First-principles data

orthorhombic VMg2NaF8 (#65) by HSE06 hybrid DFT => theoretical Eg (direct) 3.63 eV
hexagonal NiCePH2 (#194) by r2SCAN meta-GGA => V/N 12 Å³/atom
monoclinic In2Pt5Pd5 (#12) by r2SCAN meta-GGA => ρλ figure of merit along the worst transport axis 14.1 ×10⁻¹⁶ Ω m²
RbK2NaCl4 (Cmcm) by r2SCAN+rVV10 => Na–Cl nearest-neighbor distance 2.61 Å, K–Cl nearest-neighbor distance 3.03 Å, Rb–Cl nearest-neighbor distance 3.36 Å
Rh4Ir2Pd (R-3m) by r2SCAN meta-GGA => mean Bader charge on rhodium atoms 0.04 e, mean Bader charge on iridium atoms -0.05 e, mean Bader charge on palladium atoms -0.07 e
Sr4Bi2Sb (I-42d) by r2SCAN+rVV10 => electron occupation of the 5p subshell per antimony atom 4.8, EF-referenced center of mass of the occupied Sb 5p partial DOS -1.08 eV
tetragonal AlZnNi6 (#123) by r2SCAN meta-GGA => heat of formation -0.3 eV atom⁻¹
tetragonal ZnAgLaSr (#99) by r2SCAN meta-GGA => bandwidth of hyperbolic dispersion 0.00 eV, absorptive part ε2 of the interband dielectric function averaged from 800 to 2500 nm 40
orthorhombic RbMgPO4·6H2O (#31) by HSE06 hybrid DFT => theoretical Eg 6.7 eV
monoclinic SnBa4I4 (#12) by r2SCAN+rVV10 shifted to the HSE06 gap => real part of the refractive index at 589 nm with the electric field 57° off the a axis 1.82, index of refraction along b at a wavelength of 589 nm 1.89, n at 589 nm along the indicatrix axis 31° from the crystallographic c axis 2.23
BaYNiO4 (I4mm) by r2SCAN+U => Js 0.13 T, spin polarization at the Fermi level 100 %
Ir3PdSi4 (Pm) by r2SCAN meta-GGA => elastic tensor component C44 118 GPa, elastic tensor component C55 113 GPa, elastic tensor component C66 86.2 GPa, elastic tensor component C15 3.4 GPa, elastic tensor component C25 5.5 GPa, elastic tensor component C35 3.6 GPa
Sb3Te (R-3m) by r2SCAN+rVV10 => heat of formation 0.0 eV atom⁻¹
monoclinic Pt2Ca3Sr4 (#12) by r2SCAN meta-GGA => V/N 37 Å³/atom
K2Ba2NpO6 (C2/m) by r2SCAN meta-GGA => Np atomic magnetic moment μ(Np) 1.03 μ_B
orthorhombic CuY2N (#63) by r2SCAN meta-GGA => Y 4d PDOS at EF (states/eV/Y atom) 0.64, Cu 3d PDOS at EF (states/eV/Cu atom) 0.062, N 2p PDOS at EF (states/eV/N atom) 0.075